Calculated properties

HSE06 gives PbAgSeI (space group No. 156) a computed Eg^dir of 1.84 eV.